Computed values

- bare AlN(10-10), surface Al atom (bonded to 3 N, and to Cl of the adsorbate; level with the adsorbate-free surface's top heavy atom) beside reacted SiH2Cl2 (split into ClH2Si (on Al and N) and Cl (on Al)), coverage 1.08 per nm²: PBEsol ΔSCF on r²SCAN+rVV10 geometries (remark: its lab check passed, but had no case like this; other products may be lower) core-level Al 2p3/2 binding-energy shift (relative to the substrate's own line) 1.17 eV
- the aqueous oxidation of the Ge-H bond of GeH(GeH3)(OH)-H (a cluster model of germanium) by peracetic acid, 3 further explicit waters, etchant at 1 mol/L, one-step oxidation: ωB97M-V/SMD//B3LYP-D4 (remark: this method missed its lab check; B3LYP-D4 and ωB97M-V disagree, so the saddle may be misplaced; probably too high, as this functional overestimates saddles with a long O-O bond; ωB97M-V's barriers for Ge and SiGe are far above those from measured etch rates) Gibbs energy barrier at 25 °C (largest rise from the reactants or any minimum reached first) 124.2 kJ/mol, log10 of the Eyring rate per bond in s⁻¹ (25 °C, 1 mol/L of etchant) -9.0, log10 of the second-order Eyring rate constant per bond in L mol⁻¹ s⁻¹ (25 °C, dilute limit) -9.0
- uncovered (0001) face of cobalt, C atom (in CO; bonded to O, and to 3 Co of the surface) of the adsorbed product of the step Ru(dmbd)(CO)3 → Ru(dmbd)(CO)2* + CO* (dmbd = 2,3-dimethylbutadiene), adsorbed at a surface density of 1.19 × 10¹⁴ per cm²: RPBE ΔSCF on r²SCAN+rVV10 geometries (remark: not checked against measurements; the product may have lower forms) core-level C 1s binding-energy shift (relative to C bonded to O and Ru in gaseous Ru(dmbd)(CO)3, after adding the adsorbate-free surface's work function) -2.82 eV
- Zn–Cs pair (neutral atoms, isolated), lowest state found, referenced to the free atoms: scalar-relativistic LDA (remark: not checked against measurements) interaction energy (2.2 Å apart) 2.701 eV, interaction energy (2.4 Å apart) 1.567 eV, interaction energy (2.6 Å apart) 0.943 eV, interaction energy (2.8 Å apart) 0.473 eV, interaction energy (3 Å apart) 0.158 eV, interaction energy (3.25 Å apart) -0.059 eV
- non-crystalline In–Ga–Zn oxide with [In]:[Ga]:[Zn] = 2:1:1, O atom (neighbours Zn at 1.93 Å (which has 4 O), In at 2.09 Å (4 O), In at 2.29 Å (5 O), Zn at 2.42 Å (5 O); 2.71 Å from the defect) at an O vacancy (charge +2; the missing O was bonded to 2 In and 1 Ga; nearest metals In at 2.2 Å, Ga at 2.7 Å, Zn at 2.7 Å, In at 2.7 Å and Zn at 3.0 Å): r²SCAN with half a core hole (remark: such values missed their lab check; a learned potential made the glass) shift of the onset of the O K-edge absorption (relative to the same atom without the defect) -0.98 eV, shift of the centroid of the O K-edge absorption (relative to the same atom without the defect) -0.05 eV
- reaction Rh(chd)* → Rh(cyclo[CH2CHCHCHCHCH])* + H* on Rh(111), chd: 1,3-cyclohexadiene: RPBE//rev-vdW-DF2 (remark: this method puts whole depositions too far uphill) reaction energy (each species adsorbed separately) 0.30 eV
- gas-phase dissociative electron attachment e⁻ + AlMe2(nPr) → AlMe(nPr) + CH3⁻: PBE0-D3(BJ)//ωB97X-D3(BJ) (remark: not checked against measurements) thermochemical threshold energy at 0 K 3.46 eV
- B–K pair (neutral atoms, isolated), lowest state found, referenced to the free atoms: scalar-relativistic ωB97M-V (remark: not checked against measurements) interaction energy (0.3 Å apart) 994.6 eV, interaction energy (0.35 Å apart) 691.0 eV, interaction energy (0.4 Å apart) 497.2 eV, interaction energy (0.45 Å apart) 370.6 eV, interaction energy (0.5 Å apart) 285.7 eV, interaction energy (0.6 Å apart) 181.2 eV
- interstitial Cu atom in OSG (SiCOH) with two methyl groups per three Si atoms, EF = (E_VBM + E_CBM)/2: r²SCAN+rVV10 on r²SCAN geometries (remark: not checked against measurements; the glass is a bond-switching model) most stable charge state 1 e
- gas-phase reaction SiCl2(CH3)2 → SiCl2CH3 + CH3: ωB97M-V//PBE0-D3(BJ) (remark: not checked against measurements) reaction enthalpy at 298 K 398.7 kJ/mol
- bare Ru(0001), reaction SiMe2(nBu)(NMe2) → SiMe2(nBu)* + NMe2* (SiMe2(nBu)(NMe2) = butyl(dimethylamino)dimethylsilane), 1.01 nm² cell: r²SCAN+rVV10 (remark: not checked against measurements) reaction energy (from the separated reactants to the adsorbed products, with the surface annealed) -2.39 eV
- Ti substituting for Ru at the Σ5 (310)[001] symmetric tilt grain boundary in CsCl-type RuAl, one solute atom per 0.84 nm²: r²SCAN (remark: not checked against measurements) segregation energy from a substitutional site in bulk RuAl (negative if bound) (most stable site) -1.50 eV
- the reaction Ir(CH2CHCH2)(CO)3* + O* → Ir(CH2CCH2)(CO)3* + OH* on Ir(211): RPBE//rev-vdW-DF2 (remark: this method puts whole depositions too far uphill) reaction energy (each species adsorbed separately) -0.88 eV
- α-Al2O3 [R-3c], interstitial Co, net spin 2 μB at charge +3 and 3 μB at charge +2, in a metastable form at charge +3: r²SCAN (remark: a lower electronic state was found; such barriers missed their lab check, and real ones can be far lower) classical capture barrier from the configuration-coordinate curves (hole capture at charge +2) 0.07 eV, Marcus capture barrier (hole capture at charge +2) 0.08 eV
- bare TiN(100) surface, reaction RuO4 → RuO3* + O* at a full inhibitor layer of pyridine (bound by pyridine → C5H4N* + ½ H2; 4.5 per nm²), cell footprint 1.78 nm²: rev-vdW-DF2//r²SCAN+rVV10 (remark: not checked against measurements; from a constrained structure, not a true saddle; its electronic state is in doubt) transition-state energy (relative to the separated reactants) -3.41 eV, shift of the transition-state energy by the inhibitor (inhibited less uninhibited surface, each at its best site) 2.20 eV
- gas-phase ion-pair formation e⁻ + Fe(CO)3(SMe2) → Fe(CO)2(SMe2)⁻ + CO⁺ + e⁻: r²SCAN-D4//ωB97X-D3(BJ) (remark: not checked against measurements; a ground state's spin is unsure) thermochemical threshold energy at 0 K 14.53 eV
- non-crystalline In–Ga–Zn oxide with [In]:[Ga]:[Zn] = 4:1:1, O atom (bonded to 2 In and 2 Zn; 2.87 Å from the defect) at an O vacancy holding one H (charge -1; as H on metal; the missing O was bonded to 3 In and 1 Zn; nearest metals Ga at 1.7 Å, In at 1.7 Å, In at 2.5 Å, In at 2.9 Å and Zn at 3.2 Å): HSE06 on r²SCAN geometries (remark: such values missed their lab check; a learned potential made the glass; metals trap two of the electrons, and in HSE06 such forms are almost never as stable as charge +1) quadrupole coupling C_Q of ¹⁷O 2.53 MHz
- CH3CH(CH2)NC(CH3)NCH(CH3)CH3 adsorbed on Al/Co-terminated CoAl(110): optB88-vdW//rev-vdW-DF2 (remark: the same calculation in rev-vdW-DF2 missed its lab check) formation energy (against CH4(g), NH3(g) and H2(g)) 5.10 eV
- beta-Ga2O3 [C2/m], Fe on Ga's site, octahedral Ga site, charge +2, 3 unpaired electrons: r²SCAN displacement of Fe from the lattice site 0.02 Å
- 4-atom Al cluster on the Mo(110) surface, lowest-energy isomer identified, without surface reaction: RPBE (remark: the same calculation in r2SCAN+rVV10 missed its lab check) binding energy per atom against isolated adatoms (positive if bound) 0.28 eV, energy to detach one atom as an isolated adatom 0.47 eV, energy per atom relative to the bulk metal -0.66 eV, binding energy per atom against free atoms (positive if bound) 3.82 eV, energy to split into adsorbed clusters of 2 and 2 atoms 0.48 eV
- chlorinated m-HfO2(-111) with 9.2 Cl/nm², reaction Hf* + 4 Cl* → Hf vacancy + HfCl4(g) at a top Hf atom (originally bonded to 4 O and 3 Cl), simulation cell with a 1.31 nm² cross-section parallel to the surface: rev-vdW-DF2//r²SCAN+rVV10 (remark: not checked against measurements; includes the strain of a crowded layer; may include a rearrangement of the surface) desorption energy of the etch product 0.79 eV
- melt-quenched amorphous InGaZnO4 (quench rate 270 K/ps), O atom (neighbours Ga at 1.89 Å (which has 4 O), Ga at 1.91 Å (4 O), Ga at 1.98 Å (4 O); 1.68 Å from the defect) at an O vacancy (charge +2; the missing O was bonded to 1 In and 2 Ga; nearest metals Ga at 1.6 Å, Ga at 2.1 Å, In at 2.3 Å, In at 3.3 Å and Zn at 3.6 Å): r²SCAN (remark: not checked against measurements; a learned potential made the glass; includes a lasting rearrangement of the glass; without the cell's charged background, about 0.2 eV higher per unit of positive charge; with the core hole its sign may differ) initial-state O 1s binding-energy shift (relative to its element's mean in the defect-free film) 1.04 eV, initial-state O 1s binding-energy shift (relative to the same atom without the defect) 0.90 eV
- heavily doped InAs (F-43m) with 3.7% substitution of In by Mg ([Mg] = 6.6×10²⁰ cm⁻³), neutral dopants in a periodic supercell, lattice constants fixed at the undoped r2SCAN+rVV10 values, without SOC: HSE06 on r²SCAN geometries (remark: not checked against measurements) number of free holes per dopant 1, calculated band gap of the undoped host 0.394 eV
- SiO2 on Si(001), Si dangling bond (backed by three Si, a centre of the Pb family) near the interface, 0.9 Å into the Si from interface 1, total charge +1, reaction: Si-H + H in a bond of the channel → bare Si + H2: HSE06 + transition-state theory with a kT/h prefactor (remark: one path at one site in one model; the H2 is bound to the site; may include a change elsewhere in the stack; this method missed its lab check) log10 of the zero-point-corrected forward rate per second (at 125 °C) -1.7, log10 of the zero-point-corrected forward rate per second (at 400 °C) 4.5, log10 of the zero-point-corrected reverse rate per second (at 125 °C) 8.7, log10 of the zero-point-corrected reverse rate per second (at 400 °C) 10.6